DFT results

Compound; Space group; Case; Method; Remark; Result
ZnInGaO4; R3m; La on Zn's site, ordered model, charge +1; hybrid DFT (HSE06); its small supercell probably lowers the symmetry; "distance from La to O (the 5th nearest O) 2.55 Å; stretching force constant between La and O (the 5th nearest O) 1.9 eV/Å²"
OH-terminated amorphous SiO2 (4.1 OH nm⁻²); -; "reaction O-H* + AlMe2(OiPr) → O-AlMe(OiPr)* + CH4 (AlMe2(OiPr) = isopropoxodimethylaluminium) at a full inhibitor layer of (dimethylamino)trimethylsilane (bound by SiMe3(NMe2) + H* → SiC3H9* + C2H7N; 2.8 per nm²), less one molecule per cell,, 1.45 nm² cell, gas at 10 Pa"; transition-state theory on optB88-vdW//r2SCAN+rVV10; "not checked against measurements; an unconfirmed saddle; one patch of a glass that a learned potential made; the slab has a lower form; with estimated vibrations"; log10 of the rate constant of the reaction from the adsorbed state in s⁻¹ (250 °C) 6.8